Simulation summary

a-In-Zn-O (cation ratio In:Zn = 2:1), O atom (bonded to 3 In and 1 Zn; 3.99 Å from the defect) at interstitial H (charge -1; as H on metal; nearest metals In at 1.9 Å, In at 1.9 Å, In at 2.5 Å, In at 3.1 Å and In at 3.4 Å) by DFT (r2SCAN) (remark: not checked against measurements; a learned potential made the glass; the structure isn't a minimum in HSE06; usually not the lowest form at this charge; includes a lasting rearrangement of the glass; without the cell's charged background, about 0.2 eV higher per unit of positive charge; with the core hole its sign may differ) → O 1s XPS binding energy shift (initial-state approximation) referenced to the mean of all O sites in the defect-free film 0.09 eV, ΔEB(O 1s, initial state) with respect to the same site in the defect-free cell 0.00 eV
a-In-Ga-O (cation ratio In:Ga = 2:1), O atom (bonded to 4 In; 2.93 Å from the defect) at an O vacancy holding one H (charge +1; as H on metal; the missing O was bonded to 2 In and 1 Ga; nearest metals Ga at 1.9 Å, In at 2.1 Å, In at 2.7 Å, In at 3.3 Å and In at 3.5 Å) by DFT (r2SCAN) (remark: not checked against measurements; a learned potential made the glass; without the cell's charged background, about 0.2 eV higher per unit of positive charge; with the core hole its sign may differ) → O 1s XPS binding energy shift (initial-state approximation) referenced to the mean of all O sites in the defect-free film 0.94 eV, ΔEB(O 1s, initial state) with respect to the same site in the defect-free cell 0.25 eV
a-Ga-Zn-O (cation ratio Ga:Zn = 2:1), O atom (bonded to 2 Ga and 1 Zn; 3.62 Å from the defect) at interstitial H (charge +1; as a hydroxyl; nearest metals Ga at 2.4 Å, Zn at 2.5 Å, Ga at 2.6 Å, Ga at 3.0 Å and Ga at 3.1 Å) by DFT (r2SCAN) (remark: not checked against measurements; a learned potential made the glass; without the cell's charged background, about 0.2 eV higher per unit of positive charge; with the core hole its sign may differ) → O 1s XPS binding energy shift (initial-state approximation) referenced to the mean of all O sites in the defect-free film -0.29 eV, ΔEB(O 1s, initial state) with respect to the same site in the defect-free cell -0.12 eV
amorphous In-Ga-Zn-O (In:Ga:Zn = 2:3:1), O atom (bonded to 1 In and 2 Ga; 3.39 Å from the defect) at interstitial H (charge +1; as a hydroxyl; nearest metals Ga at 2.4 Å, Ga at 2.6 Å, In at 2.7 Å, Ga at 2.8 Å and Ga at 3.0 Å) by DFT (r2SCAN) (remark: not checked against measurements; a learned potential made the glass; without the cell's charged background, about 0.2 eV higher per unit of positive charge; with the core hole its sign may differ) → O 1s XPS binding energy shift (initial-state approximation) referenced to the mean of all O sites in the defect-free film 0.41 eV, ΔEB(O 1s, initial state) with respect to the same site in the defect-free cell -0.10 eV
a-In-Ga-O (cation ratio In:Ga = 1:2), O atom (bonded to 1 In and 2 Ga; 2.40 Å from the defect) at an O vacancy with one H 4.3 Å away (charge +1; as H on metal; the missing O was bonded to 1 In and 2 Ga; the metals nearest to the vacant site are Ga at 1.9 Å, In at 2.0 Å, Ga at 2.3 Å, In at 2.9 Å and Ga at 3.5 Å) by DFT (r2SCAN) (remark: not checked against measurements; a learned potential made the glass; without the cell's charged background, about 0.2 eV higher per unit of positive charge; with the core hole its sign may differ) → O 1s XPS binding energy shift (initial-state approximation) referenced to the mean of all O sites in the defect-free film 0.52 eV, ΔEB(O 1s, initial state) with respect to the same site in the defect-free cell 0.87 eV
a-InGaZnO4 obtained at a quenching rate of 270 K ps⁻¹, O atom (bonded to 2 In, 1 Ga and 1 Zn; 2.72 Å from the defect) at two interstitial H from a split H2 (charge 0; as one H on metal and a hydroxyl; the metals nearest to either H are Zn at 1.7 Å, In at 2.1 Å, Zn at 2.5 Å, Zn at 2.5 Å and In at 2.7 Å) by DFT (r2SCAN) (remark: not checked against measurements; a learned potential made the glass; with the core hole its sign may differ) → O 1s XPS binding energy shift (initial-state approximation) referenced to the mean of all O sites in the defect-free film -0.28 eV, ΔEB(O 1s, initial state) with respect to the same site in the defect-free cell -0.14 eV
a-In-Zn-O (cation ratio In:Zn = 1:2), O atom (of a hydroxyl; neighbours Zn at 1.92 Å (which has 4 O), Zn at 2.02 Å (4 O), In at 2.34 Å (6 O); H at 1.031 Å; 1.03 Å from the defect) at interstitial H (charge +1; as a hydroxyl; nearest metals Zn at 2.3 Å, Zn at 2.4 Å, Zn at 2.5 Å, In at 2.6 Å and Zn at 2.7 Å) by DFT (r2SCAN) (remark: not checked against measurements; a learned potential made the glass; includes a lasting rearrangement of the glass; without the cell's charged background, about 0.2 eV higher per unit of positive charge; with the core hole its sign may differ) → O 1s XPS binding energy shift (initial-state approximation) referenced to the mean of all O sites in the defect-free film 0.76 eV, ΔEB(O 1s, initial state) with respect to the same site in the defect-free cell 0.50 eV
a-Ga-Zn-O (cation ratio Ga:Zn = 1:5), O atom (neighbours Zn at 1.98 Å (which has 4 O), Zn at 2.00 Å (4 O), Zn at 2.03 Å (4 O), Zn at 2.04 Å (4 O)), defect-free, quenched sample 4 by DFT (r2SCAN) (remark: not checked against measurements; a learned potential made the glass) → O 1s XPS binding energy shift (initial-state approximation) referenced to the mean of all O sites in the defect-free film 0.33 eV
a-Ga-Zn-O (cation ratio Ga:Zn = 5:1), O atom (bonded to 2 Ga and 1 Zn; 2.79 Å from the defect) at interstitial H (charge -1; as H on metal; nearest metals Ga at 1.6 Å, Ga at 2.7 Å, Ga at 3.2 Å, Ga at 3.2 Å and Zn at 3.4 Å) by DFT (r2SCAN) (remark: not checked against measurements; a learned potential made the glass; usually not the lowest form at this charge; includes a lasting rearrangement of the glass; without the cell's charged background, about 0.2 eV higher per unit of positive charge; with the core hole its sign may differ) → O 1s XPS binding energy shift (initial-state approximation) referenced to the mean of all O sites in the defect-free film -0.65 eV, ΔEB(O 1s, initial state) with respect to the same site in the defect-free cell -0.01 eV
amorphous In-Ga-Zn-O (In:Ga:Zn = 3:2:1), O atom (bonded to 1 In, 1 Ga and 1 Zn; to 2 Ga and 1 Zn without the defect; 2.89 Å from the defect) at an O vacancy with one H 2.3 Å away (charge -1; as H on metal; the missing O was bonded to 2 In and 2 Ga; the metals nearest to the vacant site are In at 1.8 Å, Ga at 2.2 Å, In at 2.4 Å, Ga at 2.4 Å and In at 2.8 Å) by DFT (r2SCAN) (remark: not checked against measurements; a learned potential made the glass; metals trap two of the electrons, and in HSE06 such forms are almost never as stable as charge +1; without the cell's charged background, about 0.2 eV higher per unit of positive charge; with the core hole its sign may differ) → O 1s XPS binding energy shift (initial-state approximation) referenced to the mean of all O sites in the defect-free film -0.14 eV, ΔEB(O 1s, initial state) with respect to the same site in the defect-free cell 0.23 eV
amorphous In-Ga-Zn-O (In:Ga:Zn = 3:1:1), O atom (bonded to 4 In; 3.00 Å from the defect) at an O vacancy holding one H (charge -1; as H on metal; the missing O was bonded to 2 In, 1 Ga and 1 Zn; nearest metals Zn at 2.0 Å, Ga at 2.1 Å, In at 2.3 Å, In at 2.5 Å and In at 3.2 Å) by DFT (r2SCAN) (remark: not checked against measurements; a learned potential made the glass; it may ionize in a larger cell; metals trap two of the electrons, and in HSE06 such forms are almost never as stable as charge +1; without the cell's charged background, about 0.2 eV higher per unit of positive charge; with the core hole its sign may differ) → O 1s XPS binding energy shift (initial-state approximation) referenced to the mean of all O sites in the defect-free film 0.12 eV, ΔEB(O 1s, initial state) with respect to the same site in the defect-free cell 0.01 eV
amorphous In2O3, O atom (bonded to 4 In; 3.35 Å from the defect) at interstitial H (charge -1; as a hydroxyl; nearest metals In at 2.5 Å, In at 2.6 Å, In at 2.8 Å, In at 2.8 Å and In at 3.0 Å) by DFT (r2SCAN) (remark: not checked against measurements; a learned potential made the glass; it may ionize in a larger cell; metals trap two of the electrons, and in HSE06 such forms are almost never as stable as charge +1; includes a lasting rearrangement of the glass; without the cell's charged background, about 0.2 eV higher per unit of positive charge; with the core hole its sign may differ) → O 1s XPS binding energy shift (initial-state approximation) referenced to the mean of all O sites in the defect-free film 0.01 eV, ΔEB(O 1s, initial state) with respect to the same site in the defect-free cell -0.21 eV
amorphous In-Ga-Zn-O (In:Ga:Zn = 1:1:2), O atom (bonded to 2 In, 1 Ga and 1 Zn; 2.46 Å from the defect) at an O vacancy (charge 0; the missing O was bonded to 1 In, 1 Ga and 2 Zn; nearest metals Zn at 1.8 Å, In at 1.9 Å, Zn at 1.9 Å, Ga at 2.5 Å and Zn at 3.4 Å) by DFT (r2SCAN) (remark: not checked against measurements; a learned potential made the glass; with the core hole its sign may differ) → O 1s XPS binding energy shift (initial-state approximation) referenced to the mean of all O sites in the defect-free film 0.34 eV, ΔEB(O 1s, initial state) with respect to the same site in the defect-free cell 0.20 eV
amorphous In-Ga-Zn oxide (In:Ga:Zn = 4:1:1), O atom (bonded to 3 In; 2.83 Å from the defect) at an O vacancy (charge +2; the missing O was bonded to 2 In and 1 Ga; nearest metals In at 2.5 Å, Ga at 2.6 Å, In at 2.6 Å, In at 3.2 Å and In at 3.5 Å) by DFT (r2SCAN) (remark: not checked against measurements; a learned potential made the glass; without the cell's charged background, about 0.2 eV higher per unit of positive charge; with the core hole its sign may differ) → O 1s XPS binding energy shift (initial-state approximation) referenced to the mean of all O sites in the defect-free film -0.35 eV, ΔEB(O 1s, initial state) with respect to the same site in the defect-free cell -0.10 eV
amorphous In-Ga-Zn oxide (In:Ga:Zn = 1:2:1), O atom (bonded to 1 In and 2 Ga; 3.87 Å from the defect) at interstitial H (charge -1; as a hydroxyl; nearest metals Ga at 2.2 Å, Zn at 2.4 Å, Zn at 2.5 Å, Ga at 2.5 Å and Zn at 2.6 Å) by DFT (r2SCAN) (remark: not checked against measurements; a learned potential made the glass; metals trap two of the electrons, and in HSE06 such forms are almost never as stable as charge +1; includes a lasting rearrangement of the glass; without the cell's charged background, about 0.2 eV higher per unit of positive charge; with the core hole its sign may differ) → O 1s XPS binding energy shift (initial-state approximation) referenced to the mean of all O sites in the defect-free film 0.31 eV, ΔEB(O 1s, initial state) with respect to the same site in the defect-free cell 0.53 eV
a-In-Ga-O (cation ratio In:Ga = 1:5), O atom (neighbours Ga at 1.84 Å (which has 4 O), Ga at 1.89 Å (4 O), Ga at 2.24 Å (5 O); 3.41 Å from the defect) at an O vacancy holding one H (charge +1; as H on metal; the missing O was bonded to 3 Ga; nearest metals Ga at 1.8 Å, Ga at 2.0 Å, Ga at 2.1 Å, Ga at 3.1 Å and Ga at 3.6 Å) by DFT (r2SCAN) (remark: not checked against measurements; a learned potential made the glass; without the cell's charged background, about 0.2 eV higher per unit of positive charge; with the core hole its sign may differ) → O 1s XPS binding energy shift (initial-state approximation) referenced to the mean of all O sites in the defect-free film 0.33 eV, ΔEB(O 1s, initial state) with respect to the same site in the defect-free cell 0.26 eV
amorphous In-Ga-Zn-O (In:Ga:Zn = 2:1:2), O atom (bonded to 3 In and 1 Ga; 2.81 Å from the defect) at an O vacancy holding one H (charge -1; as H on metal; the missing O was bonded to 2 In and 1 Ga; nearest metals Ga at 1.6 Å, In at 1.6 Å, In at 2.8 Å, Ga at 3.2 Å and Zn at 3.5 Å) by DFT (r2SCAN) (remark: not checked against measurements; a learned potential made the glass; it may ionize in a larger cell; metals trap two of the electrons, and in HSE06 such forms are almost never as stable as charge +1; without the cell's charged background, about 0.2 eV higher per unit of positive charge; with the core hole its sign may differ) → O 1s XPS binding energy shift (initial-state approximation) referenced to the mean of all O sites in the defect-free film -0.02 eV, ΔEB(O 1s, initial state) with respect to the same site in the defect-free cell 0.19 eV
a-In-Ga-O (cation ratio In:Ga = 3:1), O atom (bonded to 3 In; to 3 In and 1 Ga without the defect; 3.20 Å from the defect) at an O vacancy (charge +2; the missing O was bonded to 2 In and 2 Ga; nearest metals Ga at 2.2 Å, Ga at 2.3 Å, In at 2.3 Å, In at 2.4 Å and Ga at 3.6 Å) by DFT (r2SCAN) (remark: not checked against measurements; a learned potential made the glass; without the cell's charged background, about 0.2 eV higher per unit of positive charge; with the core hole its sign may differ) → O 1s XPS binding energy shift (initial-state approximation) referenced to the mean of all O sites in the defect-free film -0.22 eV, ΔEB(O 1s, initial state) with respect to the same site in the defect-free cell 0.13 eV
a-Ga-Zn-O (cation ratio Ga:Zn = 1:1), O atom (bonded to 3 Ga; 2.89 Å from the defect) at an O vacancy holding one H (charge +1; as H on metal; the missing O was bonded to 2 Ga and 1 Zn; nearest metals Ga at 1.8 Å, Zn at 2.0 Å, Ga at 2.8 Å, Ga at 3.5 Å and Ga at 3.6 Å) by DFT (r2SCAN) (remark: not checked against measurements; a learned potential made the glass; without the cell's charged background, about 0.2 eV higher per unit of positive charge; with the core hole its sign may differ) → O 1s XPS binding energy shift (initial-state approximation) referenced to the mean of all O sites in the defect-free film 0.50 eV, ΔEB(O 1s, initial state) with respect to the same site in the defect-free cell 0.14 eV
amorphous In-Ga-Zn-O (In:Ga:Zn = 1:4:1), O atom (bonded to 3 Ga; 3.77 Å from the defect) at interstitial H (charge +1; as a hydroxyl; nearest metals Ga at 2.4 Å, In at 2.8 Å, Ga at 2.8 Å, Ga at 3.0 Å and In at 3.1 Å) by DFT (r2SCAN) (remark: not checked against measurements; a learned potential made the glass; without the cell's charged background, about 0.2 eV higher per unit of positive charge; with the core hole its sign may differ) → O 1s XPS binding energy shift (initial-state approximation) referenced to the mean of all O sites in the defect-free film -0.50 eV, ΔEB(O 1s, initial state) with respect to the same site in the defect-free cell 0.15 eV
a-In-Zn-O (cation ratio In:Zn = 1:1), O atom (bonded to 2 In and 2 Zn; 3.67 Å from the defect) at an O vacancy (charge +2; the missing O was bonded to 1 In and 3 Zn; nearest metals In at 1.9 Å, Zn at 2.2 Å, Zn at 2.6 Å, Zn at 3.0 Å and Zn at 3.3 Å) by DFT (r2SCAN) (remark: not checked against measurements; a learned potential made the glass; includes a lasting rearrangement of the glass; without the cell's charged background, about 0.2 eV higher per unit of positive charge; with the core hole its sign may differ) → O 1s XPS binding energy shift (initial-state approximation) referenced to the mean of all O sites in the defect-free film 0.50 eV, ΔEB(O 1s, initial state) with respect to the same site in the defect-free cell 0.08 eV
amorphous In-Ga-Zn-O (In:Ga:Zn = 1:3:6), O atom (bonded to 1 Ga and 3 Zn; 3.28 Å from the defect) at an O vacancy holding one H (charge -1; as H on metal; the missing O was bonded to 2 Ga and 2 Zn; nearest metals Zn at 1.8 Å, Zn at 2.2 Å, Ga at 2.7 Å, Ga at 3.1 Å and Ga at 3.4 Å) by DFT (r2SCAN) (remark: not checked against measurements; a learned potential made the glass; it may ionize in a larger cell; metals trap two of the electrons, and in HSE06 such forms are almost never as stable as charge +1; without the cell's charged background, about 0.2 eV higher per unit of positive charge; with the core hole its sign may differ) → O 1s XPS binding energy shift (initial-state approximation) referenced to the mean of all O sites in the defect-free film 0.19 eV, ΔEB(O 1s, initial state) with respect to the same site in the defect-free cell 0.08 eV
amorphous In-Zn oxide (In:Zn = 5:1), O atom (bonded to 3 In and 1 Zn; 3.70 Å from the defect) at an O vacancy (charge +2; the missing O was bonded to 2 In and 1 Zn; nearest metals Zn at 2.1 Å, In at 2.5 Å, In at 2.5 Å, Zn at 2.6 Å and In at 3.4 Å) by DFT (r2SCAN) (remark: not checked against measurements; a learned potential made the glass; without the cell's charged background, about 0.2 eV higher per unit of positive charge; with the core hole its sign may differ) → O 1s XPS binding energy shift (initial-state approximation) referenced to the mean of all O sites in the defect-free film -0.13 eV, ΔEB(O 1s, initial state) with respect to the same site in the defect-free cell -0.31 eV
a-In-Zn-O (cation ratio In:Zn = 1:3), O atom (bonded to 1 In and 4 Zn; 3.29 Å from the defect) at an O vacancy (charge +2; the missing O was bonded to 4 Zn; nearest metals Zn at 1.8 Å, Zn at 1.9 Å, Zn at 2.0 Å, Zn at 2.1 Å and Zn at 3.0 Å) by DFT (r2SCAN) (remark: not checked against measurements; a learned potential made the glass; without the cell's charged background, about 0.2 eV higher per unit of positive charge; with the core hole its sign may differ) → O 1s XPS binding energy shift (initial-state approximation) referenced to the mean of all O sites in the defect-free film 0.01 eV, ΔEB(O 1s, initial state) with respect to the same site in the defect-free cell -0.06 eV